Q: What does HSE06 on r2SCAN geometries give for an In atom (bonded to 6 O; 3.85 Å from the defect) at interstitial H (charge +1; as a hydroxyl; nearest metals Zn at 2.6 Å, Ga at 2.6 Å, Zn at 2.7 Å, In at 2.8 Å and In at 3.2 Å) in amorphous InGaZnO4 (cooled at 3 K/ps) (remark: such values missed their lab check, which had only other elements; a learned potential made the glass; includes a lasting rearrangement of the glass)?
A: The ¹¹⁵In NQCC (C_Q) is 281 MHz.